Calculated properties

Formula & Space group & Theory & Result \\
\hline
orthorhombic NaOH·2H2O & Pmm2 & r2SCAN+rVV10 & magnetization M 0.00 μB/atom \\
tetragonal Tl4SrV2O8 & I4_1/a & r2SCAN+rVV10 & orientation-averaged dn/dp 37.73 10⁻³ per GPa; highest photoelastic stress coefficient 27.24 per TPa; maximum acousto-optical figure of merit n⁶p²/(ρv³) for longitudinal sound waves 131.6 10⁻¹⁵ s³/kg; maximum Brillouin figure of merit n⁷p²/(ρv) 1862.3 10⁻⁹ m² s/kg \\
orthorhombic PdSeS & P2_12_12_1 & r2SCAN+rVV10 & mass density 5.86 g/cm³; energy above the convex hull of competing phases 14 meV per atom; E_coh per atom 3.73 eV atom⁻¹ \\
hexagonal CaLaHg4 & P6/mmm & GGA-PBEsol & magnetization M 0.00 μB/atom \\